Computed values

Crystal & Case & Functional & Remark & Quadrupole coupling C_Q of ¹⁷O [MHz] \\
\hline
amorphous InGaZnO4 (a-InGaZnO4) & O atom (bonded to 1 In, 1 Ga and 1 Zn; 3.57 Å from the defect) at interstitial H (charge -1; as a hydroxyl; nearest metals Ga at 2.3 Å, Ga at 2.5 Å, Zn at 2.8 Å, In at 2.9 Å and In at 3.0 Å) & HSE06 on r2SCAN geometries & such values missed their lab check; a learned potential made the glass; it may ionize in a larger cell; metals trap two of the electrons, and in HSE06 such forms are almost never as stable as charge +1; includes a lasting rearrangement of the glass & 4.60 \\